Calculated properties

| compound | case | theory | remark | quadrupole coupling C_Q of ⁷¹Ga [MHz] | field-gradient asymmetry η |
|---|---|---|---|---|---|
| a-InGaZnO₄ | Ga atom (bonded to 4 O; 3.32 Å from the defect) at an O vacancy holding two H (charge 0; as two H on metals; the missing O was bonded to 2 In and 1 Zn; nearest metals In at 2.0 Å, In at 2.4 Å, Zn at 3.2 Å, Ga at 3.3 Å and Ga at 3.6 Å) | DFT-r2SCAN | such values missed their lab check; a learned potential made the glass; the sign means little, as η is near 1 | -12.3 | 0.97 |